Simulation summary

* Cd5Sn in #155, biaxial ε∥ = +1%, (0001) plane: PBEsol (remark: doubtful) energy difference ΔE with respect to the unstrained lattice -0.437 meV/atom
* K2TaNbO6 in P4/mmm: WC V/N 13 Å^3/atom
* InAlPAs in #25: PBE ρ_calc 4.141 g/cc, average nearest-neighbor distance 2.476 Å, lattice constant a 4.106 Å, length of lattice vector b 4.136 Å, unit-cell parameter c 5.848 Å, ⟨dNN⟩ (Al site, 4-fold coordination) 2.453 Å
* zinc blende CdTe: PW91 computed lowest direct bandgap 0.655 eV [experimental value: band gap = 1.43 eV (zincblende, 298 K)]